DFT results

[DFT-PBEsol] GeSnSSe [R3m], (11-20) surface, 6.0 Å film: electron affinity = 4.08 eV
[DFT-PBE] Ge4Te3Se, sheet: electron affinity = 3.39 eV
[PBE+D3(BJ)] GeSi2C2Sn [P3m1], (11-20) surface, 7.0 Å film: electron affinity = 4.34 eV
[PBE0@PBE] Ga2AlP2As (010) surface [Cm], film 3.9 angstroms in thickness: electron affinity = 3.10 eV